Computed values

WAl₅ [P6₃22], As at the Al position (site 2 of 3), 1 in 40 / r2SCAN (remark: doubtful) / ΔE_sub: 1.05 eV
Pt₂BiTe₃ [P3̄m1], In at the Bi position, 1 in 6 / mBEEF / mean density of states in a window of roughly ±0.4 eV centred on EF: 0.404 states/eV per atom
TaTe₅ [Cmcm], two-dimensional crystal, 2 layers / v2-sregTM / mean density of states in a window of roughly ±0.2 eV centred on EF: 0.439 states/eV per atom
UNi2Ge2 [I4/mmm], La substituting for U, 1 in 6 / PBEsol / ΔE_sub: -1.54 eV
CuO₂Br (112̄0) [R3̄m], 7.9 Å film / HISS (remark: doubtful) / work function φ: 6.13 eV
V₆MoRu [P4/mmm], Mn at the vanadium position (site 1 of 3), 1 in 24 / r2SCAN / mean density of states in a window of roughly ±0.4 eV centred on EF: 0.900 states/eV per atom
Sr4GaSi3 [Pmm2], As substituting for Si (site 1 of 3), 1 in 12 / r2SCAN / mean density of states in a window of roughly ±0.4 eV centred on EF: 0.364 states/eV per atom
In₃GaP₃Sb (010) [Amm2], 16.7 Å film / HISS / ionization potential (IP): 5.06 eV
Ta₄Pt₅Zn [P4/mmm] / vdW-DF2 / mean density of states in a window of roughly ±0.4 eV centred on EF: 0.522 states/eV per atom
Ta₂O₅ [Cmmm] / DD-r²SCANH / calculated largest gap near EF: 4.346 eV / calculated E_gap (HOMO-LUMO): 4.346 eV [experiment: Ta2O5 (phase not stated): band gap = 4.2 eV (300 K)]
HfTiMo₂N₂ [Pm], neutral B interstitial, 24-atom cell, from the pure elements / r2SCAN / ΔEf: 0.59 eV
TiAu4 [C2/m], Cd substituting for Au, 1 in 24 / r²SCAN+SOC (remark: doubtful: it includes the strain energy of another functional's geometry) / ΔE_sub: 0.45 eV